At the PET-OMat-S (machine-learned potential) level, RhCo2Ni (#156) shows a bulk modulus of 193 GPa.
According to MACE-MPA-0 (machine-learned potential), La2FeAl8 (P4/mmm) has a bulk modulus of 74 GPa.
At the PBE level, LiBiTi2O6 (Pmm2) shows a bulk modulus of 65 GPa.
At the PBE level, cubic perovskite lead metastannate shows a bulk modulus of 145 GPa.
At the PBEsol level, CuCNTe (#160) shows a bulk modulus of 42 GPa.
According to PET-OMat-S (machine-learned potential), Ru2FeSn (#225) has a bulk modulus of 199 GPa.
According to MACE-MPA-0 (machine-learned potential), ScLuTa2O8 (#3) has a bulk modulus of 159 GPa.
According to SevenNet-l3i5 (machine-learned potential), Al2PAs (F-43m) has a bulk modulus of 78 GPa.